Calculated properties

splitting of surface-bound MoO2NCl into surface-bound MoO2N and one chlorine adatom on the (001) face of beta-Mo2N terminated by molybdenum and nitrogen by rev-vdW-DF2 (remark: this method missed its lab check) → activation energy from the adsorbed reactant 0.13 eV
CCCCC* → CCC* + C2* on Mo(110) by r2SCAN+rVV10//rev-vdW-DF2 (remark: the same calculation in rev-vdW-DF2 missed its lab check) → activation energy from the adsorbed reactant 0.62 eV
the reaction CCCC* → 2 C2* on Ir(211) by r2SCAN+rVV10//rev-vdW-DF2 (remark: the same calculation in rev-vdW-DF2 missed its lab check) → activation energy from the adsorbed reactant 0.72 eV
reaction Al(CH3CH(CH2)CH3)2(Cp)* → Al(CH3CH(CH2)CH3)2* + (Cp)* on Al-terminated Al3Ta(110) by RPBE//rev-vdW-DF2 (remark: the barrier may be too low, as DFT didn't follow the whole path; the reactant is unbound in this method, so this means little) → activation energy from the adsorbed reactant 0.06 eV
SiCl3N(CH3)2(ads) → N(CH3)2(ads) + SiCl3(ads) on CoSi2(111) with Si termination by r2SCAN+rVV10//rev-vdW-DF2 (remark: the same calculation in rev-vdW-DF2 missed its lab check; only an estimate, as no saddle converged) → activation energy from the adsorbed reactant 1.17 eV, E_TS relative to the gas-phase reactant 0.50 eV
bond scission of adsorbed CH3CH2C that gives CH3CHC* and H* on cobalt (0001) by rev-vdW-DF2 (remark: this method missed its lab check) → activation energy from the adsorbed reactant 0.58 eV
bond scission of adsorbed CH3C(CH)CC(CH)CH3 that gives CH3C(C)CC(CH)CH3* and H* on ruthenium (10-11) by RPBE//rev-vdW-DF2 → activation energy from the adsorbed reactant 0.70 eV
the reaction AlH2(N(CH3)3)* → AlH(N(CH3)3)* + H* on Rh(111) by optB88-vdW//rev-vdW-DF2 (remark: the same calculation in rev-vdW-DF2 missed its lab check) → activation energy from the adsorbed reactant 0.06 eV
the reaction CH3C(C)CH3* → CH3C(C)CH2* + H* on Ni(111) by rev-vdW-DF2 (remark: this method missed its lab check) → activation energy from the adsorbed reactant 0.80 eV
cleavage of SiCl3N(CH3)2* into N(CH3)2* and SiCl3* on PtSi(011) terminated by Si (axis convention b < a < c) by RPBE//rev-vdW-DF2 (remark: the reactant is unbound in this method, so this means little) → activation energy from the adsorbed reactant 0.80 eV
bond scission of adsorbed WCl3 that gives WCl2* and Cl* on tungsten (110) by optB88-vdW//rev-vdW-DF2 (remark: the same calculation in rev-vdW-DF2 missed its lab check; the barrier may be far too high, as the path may not begin at the reactant's lowest pose; further bonds break past the saddle) → activation energy from the adsorbed reactant 0.61 eV
the reaction Ir(CH2CHCH)* → Ir* + CH2CHCH* on Si-terminated IrSi(011) (axes b < a < c) by rev-vdW-DF2 (remark: this method missed its lab check; the surface itself rearranges) → activation energy from the adsorbed reactant 1.20 eV
reaction CH3CH* → CH3* + CH* on Si-terminated MnP-type RhSi(011) (axes b < a < c) by optB88-vdW//rev-vdW-DF2 (remark: the same calculation in rev-vdW-DF2 missed its lab check) → activation energy from the adsorbed reactant 2.09 eV
dissociation of Al(N(CH3)2)2Cl* into Al(N(CH3)2)2* and Cl* on Al/Sc-terminated Al3Sc(111) by RPBE//rev-vdW-DF2 → activation energy from the adsorbed reactant 0.37 eV, E_TS relative to the gas-phase reactant -0.21 eV
surface decomposition of Si2Cl6* to SiCl2SiCl3* + Cl* on the Si termination of NiSi2(111) by r2SCAN+rVV10//rev-vdW-DF2 (remark: the same calculation in rev-vdW-DF2 missed its lab check) → activation energy from the adsorbed reactant 0.80 eV, E_TS relative to the gas-phase reactant 0.29 eV
the reaction Al(CH3CH(CH2)CH3)2(Me-amd)* → Al(CH3CH(CH2)CH3)2* + Me-amd* on Al/Co-terminated CoAl(110), Me-amd: N,N'-dimethylacetamidinate by RPBE//rev-vdW-DF2 (remark: the program warned about an electronic state; the reactant is unbound in this method, so this means little) → activation energy from the adsorbed reactant 0.10 eV
cyclo[CH2CH2CHCHCH]* decomposition to adsorbed cyclopentadiene and adsorbed atomic hydrogen on Si-terminated TaSi2(10-12) by RPBE//rev-vdW-DF2 → activation energy from the adsorbed reactant 1.01 eV
SiHCH3* → CH3* + SiH* on Ni-terminated δ-Ni2Si(100) (lattice parameters b < a < c) by RPBE//rev-vdW-DF2 → activation energy from the adsorbed reactant 1.06 eV
the reaction Cu(acac)2* → Cu(acac)* + acac* on Cu(111), acac: acetylacetonate by RPBE//rev-vdW-DF2 (remark: the reactant is unbound in this method, so this means little; the top lies below the separated reactants or products) → activation energy from the adsorbed reactant -0.19 eV
*SiH3SiH2SiH2 → *SiH3SiH2 + *SiH2 on the Si-terminated (112) facet of tetragonal-phase MoSi2 by RPBE//rev-vdW-DF2 → activation energy from the adsorbed reactant 0.72 eV
the reaction SiClI2* → SiClI* + I* on Si/Ti-terminated C54-TiSi2(131) (axes a < b < c) by r2SCAN+rVV10//rev-vdW-DF2 (remark: the same calculation in rev-vdW-DF2 missed its lab check) → activation energy from the adsorbed reactant 0.05 eV
the reaction CH3Cl* → CH3* + Cl* on Al/Rh-terminated RhAl(110) by RPBE//rev-vdW-DF2 → activation energy from the adsorbed reactant 0.79 eV, E_TS relative to the gas-phase reactant 0.88 eV
CHCHCCCH* → CHCHC* + CHC* on Co/Si-terminated CoSi(100) by r2SCAN+rVV10//rev-vdW-DF2 (remark: the same calculation in rev-vdW-DF2 missed its lab check; the slab's lower magnetic state isn't used) → activation energy from the adsorbed reactant 1.21 eV
decomposition of chemisorbed or physisorbed CH3NCH to surface-bound CH2NCH and H on Al/Ir-terminated IrAl(110) by RPBE//rev-vdW-DF2 → activation energy from the adsorbed reactant 1.24 eV
decomposition of chemisorbed or physisorbed CH3N to surface-bound CH2N and H on Al/Ni-terminated NiAl(110) by optB88-vdW//rev-vdW-DF2 (remark: the same calculation in rev-vdW-DF2 missed its lab check) → activation energy from the adsorbed reactant 1.06 eV
the reaction CH3OH* → CH3O* + H* on Ru/Si-terminated CsCl-type RuSi(110) by optB88-vdW//rev-vdW-DF2 (remark: the same calculation in rev-vdW-DF2 missed its lab check) → activation energy from the adsorbed reactant 0.64 eV, E_TS relative to the gas-phase reactant 0.04 eV
Ta(NH)I(ads) → TaI(ads) + NH(ads) on ε-TaN(10-11) (N termination) by optB88-vdW//rev-vdW-DF2 (remark: the same calculation in rev-vdW-DF2 missed its lab check; the saddle has no imaginary mode on a rigid slab) → activation energy from the adsorbed reactant 0.82 eV
reaction CHC* → CH* + C* on Ni/Si-terminated NiSi(010) (axes b < a < c) by r2SCAN+rVV10//rev-vdW-DF2 (remark: the same calculation in rev-vdW-DF2 missed its lab check; the saddle has no imaginary mode on a rigid slab; the barrier may be too low, as DFT didn't follow the whole path) → activation energy from the adsorbed reactant 0.82 eV
reaction cyclo[CH(SiH2)CHCHCHCH]* → (Cp)* + SiH2* on Sc/Si-terminated ScSi(010) (axes c < a < b) by rev-vdW-DF2 (remark: this method missed its lab check; the program warned about an electronic state) → activation energy from the adsorbed reactant 0.27 eV
the reaction Al(C2H5)Cl* → Al(C2H5)* + Cl* on Al-terminated RuAl(100) by RPBE//rev-vdW-DF2 → activation energy from the adsorbed reactant 0.53 eV